Calculated properties

[r2SCAN+rVV10] rhombohedral ZrHTeBr (R3m): relaxation strain of the exfoliated layer = 0.0 %, centre-to-centre layer separation in the crystal = 7.25 Å, shortest interatomic distance between layers = 4.01 Å
[r2SCAN+rVV10] monoclinic YCI (C2/m): relaxation strain of the exfoliated layer = 0.0 %, centre-to-centre layer separation in the crystal = 10.45 Å, shortest interatomic distance between layers = 4.18 Å
[r2SCAN+rVV10] trigonal CeGdGa2I2 (P3m1): relaxation strain of the exfoliated layer = 0.0 %, centre-to-centre layer separation in the crystal = 11.65 Å, shortest interatomic distance between layers = 4.19 Å
[r2SCAN+rVV10] Pt2PTe2 (P63/mmc): relaxation strain of the exfoliated layer = -2.6 %, centre-to-centre layer separation in the crystal = 8.15 Å, shortest interatomic distance between layers = 3.51 Å
[r2SCAN+rVV10] rhombohedral Ba4N2F (R-3m): relaxation strain of the exfoliated layer = -0.4 %, centre-to-centre layer separation in the crystal = 14.20 Å, shortest interatomic distance between layers = 5.21 Å
[r2SCAN+rVV10] Sn3S4 (R-3m): relaxation strain of the exfoliated layer = -0.3 %, centre-to-centre layer separation in the crystal = 12.39 Å, shortest interatomic distance between layers = 3.64 Å
[r2SCAN+rVV10] Ba2Au (P-3m1): relaxation strain of the exfoliated layer = 0.9 %, centre-to-centre layer separation in the crystal = 7.61 Å, shortest interatomic distance between layers = 4.90 Å
[r2SCAN+rVV10] Rh2SbTe2 (P63/mmc): relaxation strain of the exfoliated layer = -1.1 %, centre-to-centre layer separation in the crystal = 8.21 Å, shortest interatomic distance between layers = 3.51 Å